compound; system; functional; remark; Bader net atomic charge of the reacting H at the saddle point [e]; Bader net atomic charge of the reacting Ru at the saddle point [e]; Bader net atomic charge of the reacting C at the saddle point [e]
amorphous TiO₂ with 4.1 OH per 100 Å² of surface; "reaction O-H* + Ru(EtCp)2 → O-Ru(EtCp)* + EtCpH (Ru(EtCp)2 = bis(ethylcyclopentadienyl)ruthenium) at a full inhibitor layer of butanethiol (bound by BuSH + OH* → C4H9S* + H2O; 2.7 per nm²), A = 1.46 nm² per cell"; r²SCAN+rVV10; "an unconfirmed saddle; one patch of a glass that a learned potential made"; 0.47; 0.80; -0.23